Calculated properties

r2SCAN meta-GGA predicts that Sc4PdPt2Ag [R-3m] has a first-neighbor distance r(Sc–Pd) of 2.82 Å, a first-neighbor distance r(Sc–Pt) of 2.83 Å and a first-neighbor distance r(Sc–Ag) of 2.89 Å.

HSE06 hybrid DFT predicts that calcite-type strontium carbonate [R-3c, rhombohedral] has a calculated minimum direct band gap of 6.69 eV and a calculated band gap with SOC of 6.56 eV.

HSE06 hybrid DFT gives C12H18Cl4N4Zn [P-1, triclinic] a calculated minimum direct band gap of 4.08 eV and a calculated band gap with SOC of 3.99 eV.

r2SCAN meta-GGA predicts that MgEu2Si2O7 [P-42_1m, tetragonal] has a G-modulus of 46.6 GPa, a Young's modulus (Y) of 120 GPa, a transverse contraction ratio of 0.29, a D_calc of 5.00 g/cm^3, a bulk modulus B of 95.6 GPa and a universal elastic anisotropy (A_U) of 0.05.

r²SCAN shifted to the HSE06 gap predicts that Ga2CoIO8 [Cmmm, orthorhombic] has an index of refraction along a at a wavelength of 589 nm of 2.30, a refractive index for 589 nm light polarised parallel to the b-axis of 2.13 and an index of refraction along c at a wavelength of 589 nm of 2.39.

r2SCAN meta-GGA gives Sn4Au3PdSr2 [P-4m2, tetragonal] a first-neighbor distance r(Au–Sn) of 2.69 Å, a first-neighbor distance r(Pd–Sn) of 2.71 Å and a first-neighbor distance r(Sr–Pd) of 3.57 Å.

r²SCAN+U predicts that tetracalcium aluminoferrite [Ima2, orthorhombic] has an elastic constant C11 of 215 GPa, an elastic constant C12 of 105 GPa, an elastic constant C13 of 81.0 GPa, an elastic constant C22 of 263 GPa, an elastic constant C23 of 88.8 GPa and an elastic constant C33 of 256 GPa.

r²SCAN+rVV10 predicts that Nb3Cu2S6 [P3m1, trigonal] has a μ_0M_s of 0.009 T and a spin polarisation at the Fermi level of -8 %.

r²SCAN+rVV10 gives CdBaCs2I6 [Fm-3m, cubic] an E_above_hull of 86 meV atom⁻¹, a crystal binding energy relative to isolated atoms of 2.88 eV per atom, a D_calc of 4.32 g/cm^3 and a spin-orbit-corrected formation energy per atom of -1.478 eV per atom.

r2SCAN meta-GGA gives Sn2In3CoLa3 [P-62m, hexagonal] a bulk modulus K of 61 GPa.

r2SCAN meta-GGA gives LaRhAs [P-6m2] a principal component of the electric field gradient at the arsenic site of -3.59 ×10²¹ V/m², an As quadrupolar asymmetry parameter η_Q of 0.00, a modulus of the arsenic nuclear quadrupole coupling e²Qq/h of 27.0 MHz and a highest NQR transition frequency for As of 13.5 MHz.

r2SCAN meta-GGA gives MgBi4O9 [P2/c, monoclinic] a Pugh's ratio B/G of 2.50, a longitudinal wave velocity of 4.09 km s⁻¹, a transverse acoustic velocity of 2.09 km s⁻¹, an average sound velocity of 2.34 km s⁻¹, a θ_D of 288 K and a κ_L,min of 0.78 W m-1 K-1.

r²SCAN+rVV10 predicts that Pd2InTe3 [P-3m1] has an ε_2^inter(3 eV) of 10 and an ε_2^inter(5 eV) of 4.8.

r2SCAN meta-GGA predicts that AgAc2O4 [I4/mmm, tetragonal] has a volume of 16.6 Å^3/atom.

r²SCAN+SOC gives HgCu2SiTe3Se [Cm, monoclinic] a valence-band spin-splitting energy of 16 meV, a linear-in-k valence-band spin-splitting parameter of 1.0 eV Å, a SOC-induced conduction-band spin splitting of 16 meV and a linear spin-splitting coefficient of the conduction band of 0.97 eV Å.

r2SCAN meta-GGA gives OsBaKO4 [I4mm, tetragonal] a calculated bandgap energy of 0.84 eV.